First-principles data

r2SCAN with HSE06 band edges predicts that a Te self-interstitial in BaGeTeO6 (space group P312) has a transition level above valence band (+4/+3) of 1.64 eV, a transition level below conduction band (+4/+3) of 3.39 eV, a transition level above valence band (+3/+2) of 2.02 eV, a transition level below conduction band (+3/+2) of 3.01 eV, a transition level above valence band (+2/+1) of 2.45 eV and a transition level below conduction band (+2/+1) of 2.58 eV.